Within r2SCAN, wurtzite-type GaN with magnesium substituted on 4.17% and silicon on 4.17% of the cation sites (no applied stress, one SQS realization with cell contents Ga44Mg2Si2N48) (remark: the same calculation in r2SCAN+rVV10 missed its lab check) is found to have an optical dielectric constant normal to the c-axis of 5.28 and an ε∞ parallel to c of 5.43.

Within LDA, wurtzite ZnO with Ca on 4.17% of the cation sites (stress-free, one quasi-random Zn46Ca2O48 cell) (remark: the same calculation in r2SCAN+rVV10 missed its lab check) is found to have an optical dielectric constant normal to the c-axis of 4.87 and an ε∞ parallel to c of 4.94.

wurtzite AlN alloyed with Ga at 50% of the cation sites (no applied stress, one SQS realization with cell contents Al24Ga24N48) was studied in r2SCAN+rVV10 (remark: this method missed its lab check), where its optical dielectric constant normal to the c-axis equals 4.73 and its ε∞ parallel to c equals 4.90.

Within HSE06, wurtzite AlN alloyed with Sc at 4.17% of the cation sites (no applied stress, one SQS realization with cell contents Al46Sc2N48) (remark: the same calculation in r2SCAN+rVV10 missed its lab check) is found to have an optical dielectric constant normal to the c-axis of 4.21 and an ε∞ parallel to c of 4.39.

Within LDA, wurtzite AlN alloyed with Ga at 66.7% of the cation sites (no applied stress, one SQS realization with cell contents Ga32Al16N48) (remark: the same calculation in r2SCAN+rVV10 missed its lab check) is found to have an optical dielectric constant normal to the c-axis of 5.19 and an ε∞ parallel to c of 5.37.

Within r2SCAN, wurtzite-type AlN with zinc substituted on 8.33% and titanium on 8.33% of the cation sites (film orientation (0001), 0% biaxial strain, Al40Zn4Ti4N48 simulation cell, one quasi-random structure) (remark: the same calculation in r2SCAN+rVV10 missed its lab check) is found to have an optical dielectric constant normal to the c-axis of 4.68 and an ε∞ parallel to c of 5.08.

wurtzite-type AlN with magnesium substituted on 4.17% and tin on 4.17% of the cation sites (no applied stress, one SQS realization with cell contents Al44Mg2Sn2N48) was studied in r2SCAN+rVV10 (remark: this method missed its lab check), where its optical dielectric constant normal to the c-axis equals 4.30 and its ε∞ parallel to c equals 4.50.

wurtzite ZnO with lanthanum substituted on 8.33% of cation sites and a compensating cation-vacancy concentration of 4.17% of cation sites (no applied stress, one SQS realization with cell contents Zn42La4O48) was studied in r2SCAN (remark: the same calculation in r2SCAN+rVV10 missed its lab check), where its optical dielectric constant normal to the c-axis equals 4.21 and its ε∞ parallel to c equals 4.32.

Within r2SCAN+rVV10, wurtzite AlN alloyed with Gd at 16.7% of the cation sites (film orientation (0001), -2% biaxial strain, Al40Gd8N48 simulation cell, one quasi-random structure) (remark: this method missed its lab check) is found to have an optical dielectric constant normal to the c-axis of 4.84 and an ε∞ parallel to c of 4.99.

wurtzite-type AlN with zinc substituted on 8.33% and silicon on 8.33% of the cation sites (film orientation (0001), 0% biaxial strain, Al40Zn4Si4N48 simulation cell, one quasi-random structure) was studied in LDA (remark: the same calculation in r2SCAN+rVV10 missed its lab check), where its optical dielectric constant normal to the c-axis equals 4.60 and its ε∞ parallel to c equals 4.85.

wurtzite GaN alloyed with Sc at 50% of the cation sites (film orientation (0001), -2% biaxial strain, Ga24Sc24N48 simulation cell, one quasi-random structure) was studied in r2SCAN+rVV10 (remark: this method missed its lab check), where its optical dielectric constant normal to the c-axis equals 5.82 and its ε∞ parallel to c equals 6.04.

wurtzite-type Al0.67Sc0.33N with calcium substituted on 2.08% and silicon on 2.08% of the cation sites (no applied stress, one SQS realization with cell contents Al30Sc16SiCaN48) was studied in r2SCAN+rVV10 (remark: this method missed its lab check), where its optical dielectric constant normal to the c-axis equals 4.99 and its ε∞ parallel to c equals 5.23.

Within r2SCAN, wurtzite-type GaN with calcium substituted on 8.33% and germanium on 8.33% of the cation sites (no applied stress, one SQS realization with cell contents Ga40Ca4Ge4N48) (remark: the same calculation in r2SCAN+rVV10 missed its lab check) is found to have an optical dielectric constant normal to the c-axis of 5.52 and an ε∞ parallel to c of 5.66.

Within LDA, wurtzite Al0.67Sc0.33N with germanium substituted on 6.25% of cation sites and a compensating cation-vacancy concentration of 2.08% of cation sites (no applied stress, one SQS realization with cell contents Al28Sc16Ge3N48) (remark: the same calculation in r2SCAN+rVV10 missed its lab check) is found to have an optical dielectric constant normal to the c-axis of 5.47 and an ε∞ parallel to c of 5.74.

Within r2SCAN+rVV10, wurtzite GaN alloyed with La at 33.3% of the cation sites (no applied stress, one SQS realization with cell contents Ga32La16N48) (remark: this method missed its lab check) is found to have an optical dielectric constant normal to the c-axis of 6.88 and an ε∞ parallel to c of 6.86.

Within r2SCAN, Zn-substituted wurtzite Al0.75Sc0.25N, 12.5% on cation sites, with 4.17% of N sites vacant to compensate (no applied stress, one SQS realization with cell contents Al30Sc12Zn6N46) (remark: the same calculation in r2SCAN+rVV10 missed its lab check) is found to have an optical dielectric constant normal to the c-axis of 5.08 and an ε∞ parallel to c of 5.35.

wurtzite-type GaN with zinc substituted on 6.25% and tungsten on 2.08% of the cation sites (no applied stress, one SQS realization with cell contents Ga44Zn3WN48) was studied in LDA (remark: the same calculation in r2SCAN+rVV10 missed its lab check), where its optical dielectric constant normal to the c-axis equals 5.93 and its ε∞ parallel to c equals 6.19.

wurtzite-type Al0.67Sc0.33N with zinc substituted on 8.33% and silicon on 8.33% of the cation sites (no applied stress, one SQS realization with cell contents Al24Sc16Si4Zn4N48) was studied in r2SCAN+rVV10 (remark: this method missed its lab check), where its optical dielectric constant normal to the c-axis equals 5.14 and its ε∞ parallel to c equals 5.40.

wurtzite-type GaN with lithium substituted on 12.5% and titanium on 25% of the cation sites (no applied stress, one SQS realization with cell contents Ga30Ti12Li6N48) was studied in HSE06 (remark: the same calculation in r2SCAN+rVV10 missed its lab check), where its optical dielectric constant normal to the c-axis equals 5.61 and its ε∞ parallel to c equals 5.90.

Within r2SCAN+rVV10, AlN (wurtzite, P6_3mc) ((0001) epitaxial film, in-plane biaxial strain -1%) (remark: this method missed its lab check) is found to have an optical dielectric constant normal to the c-axis of 4.16 and an ε∞ parallel to c of 4.38.

wurtzite-type AlN with boron substituted on 8.33% and gadolinium on 8.33% of the cation sites (no applied stress, one SQS realization with cell contents Al40B4Gd4N48) was studied in r2SCAN (remark: the same calculation in r2SCAN+rVV10 missed its lab check), where its optical dielectric constant normal to the c-axis equals 4.64 and its ε∞ parallel to c equals 4.72.

Within LDA, wurtzite GaN with Zn on 8.33% of the cation sites and O on 8.33% of the anion sites (stress-free, one quasi-random Ga44Zn4N44O4 cell) (remark: the same calculation in r2SCAN+rVV10 missed its lab check) is found to have an optical dielectric constant normal to the c-axis of 5.60 and an ε∞ parallel to c of 5.78.

Within LDA, wurtzite-type AlN with magnesium substituted on 6.25% and tungsten on 2.08% of the cation sites (no applied stress, one SQS realization with cell contents Al44Mg3WN48) (remark: the same calculation in r2SCAN+rVV10 missed its lab check) is found to have an optical dielectric constant normal to the c-axis of 4.65 and an ε∞ parallel to c of 4.97.

Within PBEsol, wurtzite GaN alloyed with Gd at 33.3% of the cation sites (film orientation (0001), -3% biaxial strain, Ga32Gd16N48 simulation cell, one quasi-random structure) (remark: the same calculation in r2SCAN+rVV10 missed its lab check) is found to have an optical dielectric constant normal to the c-axis of 6.82 and an ε∞ parallel to c of 6.92.

wurtzite Al0.75Sc0.25N alloyed with B at 8.33% of the cation sites (no applied stress, one SQS realization with cell contents Al32Sc12B4N48) was studied in r2SCAN+rVV10 (remark: this method missed its lab check), where its optical dielectric constant normal to the c-axis equals 4.89 and its ε∞ parallel to c equals 5.09.

wurtzite-type AlN with magnesium substituted on 8.33% and zirconium on 8.33% of the cation sites (film orientation (0001), -1% biaxial strain, Al40Mg4Zr4N48 simulation cell, one quasi-random structure) was studied in r2SCAN (remark: the same calculation in r2SCAN+rVV10 missed its lab check), where its optical dielectric constant normal to the c-axis equals 4.54 and its ε∞ parallel to c equals 4.79.

Within r2SCAN+rVV10, wurtzite AlN with Mg on 16.7% of the cation sites and Ti on 16.7% of the cation sites ((0001) film at -3% biaxial strain, one quasi-random Al32Mg8Ti8N48 cell) (remark: this method missed its lab check) is found to have an optical dielectric constant normal to the c-axis of 4.93 and an ε∞ parallel to c of 5.21.

wurtzite GaN with In on 33.3% of the cation sites ((0001) film at 0% biaxial strain, one quasi-random Ga32In16N48 cell) was studied in r2SCAN (remark: the same calculation in r2SCAN+rVV10 missed its lab check), where its optical dielectric constant normal to the c-axis equals 6.14 and its ε∞ parallel to c equals 6.33.

Within LDA, wurtzite AlN alloyed with Sc at 33.3% of the cation sites (film orientation (0001), -3% biaxial strain, Al32Sc16N48 simulation cell, one quasi-random structure) (remark: the same calculation in r2SCAN+rVV10 missed its lab check) is found to have an optical dielectric constant normal to the c-axis of 5.34 and an ε∞ parallel to c of 5.58.

wurtzite Al0.75Sc0.25N with O on 6.25% of the anion sites and compensating vacancies on 2.08% of the cation sites (stress-free, one quasi-random Al35Sc12N45O3 cell) was studied in r2SCAN+rVV10 (remark: this method missed its lab check), where its optical dielectric constant normal to the c-axis equals 4.66 and its ε∞ parallel to c equals 4.82.

wurtzite-type AlN with zinc substituted on 16.7% and zirconium on 16.7% of the cation sites (film orientation (0001), -2% biaxial strain, Al32Zn8Zr8N48 simulation cell, one quasi-random structure) was studied in LDA (remark: the same calculation in r2SCAN+rVV10 missed its lab check), where its optical dielectric constant normal to the c-axis equals 5.70 and its ε∞ parallel to c equals 5.92.

Within r2SCAN+rVV10, wurtzite Al0.75Sc0.25N alloyed with Ga at 8.33% of the cation sites (film orientation (0001), -1% biaxial strain, Al32Sc12Ga4N48 simulation cell, one quasi-random structure) (remark: this method missed its lab check) is found to have an optical dielectric constant normal to the c-axis of 4.87 and an ε∞ parallel to c of 5.07.